- substitutional Cl on the Cu site at the coincidence-site interface of Al-terminated θ-CuAl$_2$(001) and Ta-terminated WC-structured TaN(0001), site of lowest segregation energy, one solute atom per 1.08 nm², near-coincidence match of 3:15 surface cells, in-plane rotation 15°, misfit accommodated by straining TaN 0.1% and -3.7%: DFT-r2SCAN (remark: an idealized interface, with no sites tried inside the TaN) distance between the chlorine solute and its closest aluminum neighbor 2.27 Å, distance between the chlorine solute and its closest copper neighbor 2.31 Å, atomic volume of the Cl solute (Voronoi) 18.7 Å3